Computed values

CdSiNSb (space group P3m1), (11-20) surface, 7.8 Å film; r2SCAN; surface energy per unit area: 0.41 J m⁻²
MgCuSn (space group F-43m), (110) surface, 4.4 Å film; LDA (remark: doubtful: it includes the strain energy of another functional's geometry); surface energy per unit area: 0.98 J m⁻²
AlIn2N4Sc (space group Cm), (010) face, 5.1 Å film; PBEsol; surface energy per unit area: 1.63 J m⁻²
fcc cobalt, (001) face, 20.8 Å film; MACE-MPA-0 (machine-learned potential); surface energy per unit area: 2.61 J m⁻² [observed: Co (Fm-3m): mean surface energy = 2.282 J/m² (high temperature, near melting point)]